the KNbO3(010) [Amm2]/Si(110) [Fd-3m] heterojunction, lattice match 2 was studied in r²SCAN+rVV10 with HSE06 band edges, where its Ev(film) - Ev(substrate) equals -3.10 eV and its Ec(film) - Ec(substrate) equals -0.924 eV. the BaCO3(001) [Pnma]/HfS2(0001) [P-3m1] heterojunction was studied in r²SCAN+rVV10 with HSE06 band edges, where its Ev(film) - Ev(substrate) equals 0.414 eV and its Ec(film) - Ec(substrate) equals 4.83 eV. Within r²SCAN+rVV10 with HSE06 band edges, the Sc4C3(100) [I-43d]/Ca2ZnN2(001) [I4/mmm] heterojunction is found to have an Ev(film) - Ev(substrate) of 1.37 eV and an Ec(film) - Ec(substrate) of 0.745 eV. the CaZrO3(010) [Pnma]/SrTiO3(100) [Pm-3m] heterojunction was studied in r²SCAN+rVV10 with HSE06 band edges, where its Ev(film) - Ev(substrate) equals -0.464 eV and its Ec(film) - Ec(substrate) equals 1.83 eV. the BAs(110) [F-43m]/LaScO3(001) [Pnma] heterojunction was studied in r²SCAN+rVV10 with HSE06 band edges, where its Ev(film) - Ev(substrate) equals 3.86 eV and its Ec(film) - Ec(substrate) equals -0.224 eV. Within r²SCAN+rVV10 with HSE06 band edges, the CsBr(110) [Pm-3m]/MgO(100) [Fm-3m] heterojunction, lattice match 2 is found to have an Ev(film) - Ev(substrate) of 0.00229 eV and an Ec(film) - Ec(substrate) of -1.12 eV. Within r²SCAN+rVV10 with HSE06 band edges, the La2O2Te(103) [I4/mmm]/BaSnO3(110) [Pm-3m] heterojunction is found to have an Ev(film) - Ev(substrate) of 2.69 eV and an Ec(film) - Ec(substrate) of 2.72 eV. the CsH(100) [Fm-3m]/La2O3(110) [Ia-3] heterojunction was studied in r²SCAN+rVV10 with HSE06 band edges, where its Ev(film) - Ev(substrate) equals 0.792 eV and its Ec(film) - Ec(substrate) equals -0.896 eV. the Li2S(110) [Fm-3m]/CuInSe2(110) [I-42d] heterojunction was studied in r²SCAN+rVV10 with HSE06 band edges, where its Ev(film) - Ev(substrate) equals -1.78 eV and its Ec(film) - Ec(substrate) equals 1.81 eV. the SrS(100) [Fm-3m]/CsPbBr3(100) [Pm-3m] heterojunction was studied in r²SCAN+rVV10 with HSE06 band edges, where its Ev(film) - Ev(substrate) equals -1.07 eV and its Ec(film) - Ec(substrate) equals 1.32 eV. the Li3NbO4(100) [I-43m]/GeTe(100) [Fm-3m] heterojunction was studied in r²SCAN+rVV10 with HSE06 band edges, where its Ev(film) - Ev(substrate) equals -3.03 eV and its Ec(film) - Ec(substrate) equals 2.17 eV. the CdS(10-10) [P63mc]/HgCdTe2(001) [P-4m2] [zincblende (100)] heterojunction was studied in r²SCAN+rVV10 with HSE06 band edges, where its Ev(film) - Ev(substrate) equals -0.946 eV and its Ec(film) - Ec(substrate) equals 0.813 eV. the K2HgO2(001) [I4/mmm]/GaSe(0001) [P63/mmc] heterojunction was studied in r²SCAN+rVV10 with HSE06 band edges, where its Ev(film) - Ev(substrate) equals 0.880 eV and its Ec(film) - Ec(substrate) equals 2.37 eV. Within r²SCAN+rVV10 with HSE06 band edges, the NaAlF4(010) [Cmcm]/YOF(01-12) [R-3m] heterojunction is found to have an Ev(film) - Ev(substrate) of -2.16 eV and an Ec(film) - Ec(substrate) of 0.475 eV. Within r²SCAN+rVV10 with HSE06 band edges, the Sr4P2O(001) [I4/mmm]/NiF2(100) [P42/mnm] heterojunction is found to have an Ev(film) - Ev(substrate) of 3.78 eV and an Ec(film) - Ec(substrate) of -0.299 eV. P42/mnm ZnF2(100) on Fm-3m CaO(100), fit 2 was studied in r²SCAN+rVV10 with HSE06 band edges, where its Ev(film) - Ev(substrate) equals -3.34 eV and its Ec(film) - Ec(substrate) equals -2.50 eV. the CdCN2(01-12) [R-3m]/AgScO2(0001) [R-3m] heterojunction was studied in r²SCAN+rVV10 with HSE06 band edges, where its Ev(film) - Ev(substrate) equals -1.80 eV and its Ec(film) - Ec(substrate) equals -1.72 eV. the K2PdCl4(001) [P4/mmm]/CuInSe2(110) [I-42d] heterojunction, lattice match 2 was studied in r²SCAN+rVV10 with HSE06 band edges, where its Ev(film) - Ev(substrate) equals -1.99 eV and its Ec(film) - Ec(substrate) equals 0.314 eV. Within r²SCAN+rVV10 with HSE06 band edges, the KTbS2(0001) [R-3m]/Ge(100) [Fd-3m] heterojunction, lattice match 2 (remark: 4f levels left out) is found to have an Ev(film) - Ev(substrate) of -0.502 eV and an Ec(film) - Ec(substrate) of 1.97 eV. the SiO2(001) [I-42d]/ZnGeAs2(100) [I-42d] heterojunction was studied in r²SCAN+rVV10 with HSE06 band edges, where its Ev(film) - Ev(substrate) equals -4.21 eV and its Ec(film) - Ec(substrate) equals 2.59 eV. the Au2O3(110) [Fdd2]/Sb2S3(101) [Pnma] heterojunction was studied in r²SCAN+rVV10 with HSE06 band edges, where its Ev(film) - Ev(substrate) equals -0.931 eV and its Ec(film) - Ec(substrate) equals -0.215 eV. Within r²SCAN+rVV10 with HSE06 band edges, the Bi2Ti4O11(201) [C2/c]/PbS(110) [Fm-3m] heterojunction is found to have an Ev(film) - Ev(substrate) of -2.87 eV and an Ec(film) - Ec(substrate) of 0.243 eV. Within r²SCAN+rVV10 with HSE06 band edges, P4/nmm SrHBr(001) on P-42m AgIn5Se8(001) is found to have an Ev(film) - Ev(substrate) of -0.965 eV and an Ec(film) - Ec(substrate) of 2.63 eV. Within r²SCAN+rVV10 with HSE06 band edges, the CaCd2P2(0001) [P-3m1]/MgO2H2(0001) [P-3m1] heterojunction is found to have an Ev(film) - Ev(substrate) of 3.42 eV and an Ec(film) - Ec(substrate) of -1.51 eV.